Calculated properties

According to LDA, TiSi2O6 (C2) has a hole eff. mass (directional harmonic avg.) of 2.775 m₀.
According to r2SCAN, ordered Zr₀.₅Ti₀.₅O₂ (Pmmm) (uniaxially strained by +2.4% along [010]) has a hole eff. mass (directional harmonic avg.) of 2.514 m₀, an energy relative to the unstrained structure of 7.626 meV per atom and a longitudinal stress in uniaxial tension (+) or compression (−) of 8.870 GPa.
According to mTASK, ordered W₀.₅Mo₀.₅O₃ (R3m) (-0.5% biaxial strain parallel to (0001)) (remark: doubtful) has a hole eff. mass (directional harmonic avg.) of 1.627 m₀.
According to mTASK, CrH₆LiTl₂ (P3̄m1) has a hole eff. mass (directional harmonic avg.) of 0.690 m₀ and a maximum local spin moment of 3.225 Bohr magnetons.
According to r2SCAN+D3(BJ), C22H25Br2NO2S2Pb (P-1) has a hole eff. mass (directional harmonic avg.) of 3.990 m₀.
At the r2SCAN+D3(BJ) level, C₁₆H₁₁IO (P1) (P = 2 GPa) shows a hole eff. mass (directional harmonic avg.) of 1.965 m₀.
According to LDA, C14H6Br2O2 (P-1) (remark: doubtful) has a hole eff. mass (directional harmonic avg.) of 3.768 m₀.
At the r2SCAN+D3(BJ) level, 1T-PtS2 (P-3m1) (+4.5% shear strain between [11-20] and [0001]) (remark: doubtful) shows a hole eff. mass (directional harmonic avg.) of 0.479 m₀.
According to rVV10, C₈H₆Se₂ (P2₁/c) (P = 2 GPa) has a hole eff. mass (directional harmonic avg.) of 1.804 m₀.
According to r2SCAN, LiTe₂Yb (R3̄m) (remark: 4f levels left out) has a hole eff. mass (directional harmonic avg.) of 0.390 m₀.
According to LDA, AgMgScSe₃ (Cm) (in the MgAgGaSe₃ lattice) (remark: doubtful) has a hole eff. mass (directional harmonic avg.) of 1.155 m₀.
According to PBEsol, ordered Al₁.₅Ga₀.₅Se₃ (Cm) (+1.5% biaxial strain parallel to (001)) has a hole eff. mass (directional harmonic avg.) of 0.511 m₀, an energy relative to the unstrained structure of 1.881 meV per atom and a mean in-plane stress σ_∥ (positive = tensile) of 0.859 GPa.